First-principles data

r2SCAN meta-GGA gives O on C's site next to Sn on C's site in C (Fd-3m) (charge +1, Cs symmetry) an interatomic distance d_O–C from the defect O, averaged over 2 adjacent C atoms of 1.453 Å and a total spin magnetic moment of 1 μ_B.